| crystal | system | method | remark | diffusion activation energy of the defect (charge state +1, 100–400 °C) [eV] | log10 of the diffusion pre-exponential factor D0 in cm²/s, charge state +1, 100 to 400 °C |
|---|---|---|---|---|---|
| H_i in a-In-Ti-O (In:Ti = 5:1) | simulation cell of 155 atoms, sample ID 3 | DD-PBE0 + transition-state theory with r2SCAN prefactors | a learned potential made the glass; the activation energy is too high, to judge by measurements on In-Ga-Zn oxides | 1.28 | -1.9 |